| compound | case | functional | remark | log10 of the relative uptake rate on W(110) versus SiOCH at 250 °C | log10 of the relative uptake rate on W(110) versus SiOCH at 350 °C |
|---|---|---|---|---|---|
| clean W(110) vs. SiOCH modelled as methylated a-SiO2 with 2.8 Si-CH3/nm² and 1.4 OH/nm² | initial uptake of bis(ethylcyclopentadienyl)ruthenium after the inhibitor bis(dimethylamino)dimethylsilane (100 Pa; a layer with a one-molecule gap in each cell wherever it stays, which leaves SiOCH with none), at 10 Pa precursor | transition-state theory on optB88-vdW//r2SCAN+rVV10 (no better than guessing on published processes) | r2SCAN+rVV10 missed its lab check on sticking probabilities; first steps on ideal surfaces, not a film's selectivity; one patch of a glass that a learned potential made; the slab may have a lower form; this approach missed its lab check on selectivity; uptake on SiOCH may be too high; uptake on W(110) may be too high | 14.7 | 12.4 |